Task: estimate the GW (G0W0@HSE06) result for BaSiP2O8 in C2/m.
Answer: calculated energy gap 8.65 eV